First-principles data

LaRu2SiAs (I4mm) | r2SCAN meta-GGA | La 5d orbital occupancy per atom 2.1 | DOS-weighted average of E − EF over occupied La 5d states -2.89 eV | La 4f orbital occupancy per atom 0.2 | DOS-weighted average of E − EF over occupied La 4f states -2.06 eV | Ru 4d orbital occupancy per atom 7.4 | DOS-weighted average of E − EF over occupied Ru 4d states -2.61 eV
Yb2Cu(BO3)2 (C2/m) | r2SCAN meta-GGA | mean Bader basin volume V_Bader of Yb 13.4 Å^3 | mean Bader basin volume V_Bader of Cu 11.4 Å^3 | mean Bader basin volume V_Bader of B 1.5 Å^3 | mean Bader basin volume V_Bader of O 12.8 Å^3